Al₃YN₄ in #8, gadolinium replacing aluminum, an ordered alloy, on the 2a site with 4 N neighbours at a mean 1.96 Å | DFT (r2SCAN) (remark: this charge state isn't settled) | shortest Gd–N bond length, q = +1: 2.21 angstrom | off-center distance of the Gd dopant, charge state +1: 0.05 angstrom